Within r2SCAN, orthorhombic AlZn2Au5 (Pbam, orthorhombic) is found to have a 5d orbital population per Au atom (occupied states) of 9.7, a band center ε_5d − E_F of occupied Au states of -5.16 eV, a 3d orbital population per Zn atom (occupied states) of 10, a band center ε_3d − E_F of occupied Zn states of -7.91 eV, a 3p orbital population per Al atom (occupied states) of 2.8 and a band center ε_3p − E_F of occupied Al states of -4.67 eV.
Within r2SCAN, WFeRhIr (I-4m2) is found to have a 5d orbital population per W atom (occupied states) of 4.9, a band center ε_5d − E_F of occupied W states of -3.39 eV, a 3d orbital population per Fe atom (occupied states) of 6.6, a band center ε_3d − E_F of occupied Fe states of -3.01 eV, a 4d orbital population per Rh atom (occupied states) of 8.2 and a band center ε_4d − E_F of occupied Rh states of -3.24 eV.
cubic ordered Hg0.75Cd0.25Te (P-43m, cubic) was studied in r²SCAN+rVV10, where its 5p orbital population per Te atom (occupied states) equals 4.9 and its band center ε_5p − E_F of occupied Te states equals -2.35 eV.
Within r²SCAN+U+rVV10, trigonal MnAgSbCl6 (P-31c, trigonal) is found to have a 4d orbital population per Ag atom (occupied states) of 9.9, a silver 4d band centre (filled states only, valence band top at zero) of -1.86 eV, a 3d orbital population per Mn atom (occupied states) of 5.2, a manganese 3d band centre (filled states only, valence band top at zero) of -3.23 eV, a 5s orbital population per Sb atom (occupied states) of 2.0 and an antimony 5s band centre (filled states only, valence band top at zero) of -7.41 eV.
K5InO4 (Pmmn) was studied in r2SCAN, where its 3p orbital population per K atom (occupied states) equals 6.0, its potassium 3p band centre (filled states only, valence band top at zero) equals -12.74 eV, its 5s orbital population per In atom (occupied states) equals 0.8, its indium 5s band centre (filled states only, valence band top at zero) equals -5.04 eV, its 5p orbital population per In atom (occupied states) equals 0.9 and its indium 5p band centre (filled states only, valence band top at zero) equals -1.40 eV.
tetragonal SnBa2O2Se2 (I4/mmm, tetragonal) was studied in r2SCAN, where its 2p orbital population per O atom (occupied states) equals 5.2, its oxygen 2p band centre (filled states only, valence band top at zero) equals -2.39 eV, its 4p orbital population per Se atom (occupied states) equals 5.1 and its selenium 4p band centre (filled states only, valence band top at zero) equals -1.25 eV.
hexagonal Sn2Ni3Ba (P6_3/mmc, hexagonal) was studied in r2SCAN, where its 5p orbital population per Ba atom (occupied states) equals 5.9, its band center ε_5p − E_F of occupied Ba states equals -13.97 eV, its 3d orbital population per Ni atom (occupied states) equals 8.9, its band center ε_3d − E_F of occupied Ni states equals -1.64 eV, its 5s orbital population per Sn atom (occupied states) equals 1.6 and its band center ε_5s − E_F of occupied Sn states equals -7.65 eV.
Within r²SCAN+rVV10, monoclinic ordered GeTe0.75Se0.25 (P2/c, monoclinic) is found to have a 4s orbital population per Ge atom (occupied states) of 1.9, a germanium 4s band centre (filled states only, valence band top at zero) of -7.63 eV, a 4p orbital population per Ge atom (occupied states) of 2.1, a 5s orbital population per Te atom (occupied states) of 1.8, a tellurium 5s band centre (filled states only, valence band top at zero) of -11.66 eV and a 5p orbital population per Te atom (occupied states) of 4.1.
Zr5Al (Cm) was studied in r2SCAN, where its 4d orbital population per Zr atom (occupied states) equals 3.1, its band center ε_4d − E_F of occupied Zr states equals -1.50 eV, its 3p orbital population per Al atom (occupied states) equals 2.3 and its band center ε_3p − E_F of occupied Al states equals -2.36 eV.
orthorhombic NiZr (Pnma, orthorhombic) was studied in r2SCAN, where its 4d orbital population per Zr atom (occupied states) equals 3.1, its band center ε_4d − E_F of occupied Zr states equals -2.33 eV, its 3d orbital population per Ni atom (occupied states) equals 8.8 and its band center ε_3d − E_F of occupied Ni states equals -2.45 eV.
Within r2SCAN, monoclinic Sn2Ir2Ca2B (C2/m, monoclinic) is found to have a 5d orbital population per Ir atom (occupied states) of 8.1, a band center ε_5d − E_F of occupied Ir states of -3.25 eV, a 5s orbital population per Sn atom (occupied states) of 1.5, a band center ε_5s − E_F of occupied Sn states of -7.90 eV, a 5p orbital population per Sn atom (occupied states) of 3.1 and a band center ε_5p − E_F of occupied Sn states of -3.13 eV.
monoclinic C6H6OS4 (Cc, monoclinic) was studied in r²SCAN+rVV10, where its 3p orbital population per S atom (occupied states) equals 3.9 and its sulfur 3p band centre (filled states only, valence band top at zero) equals -3.39 eV.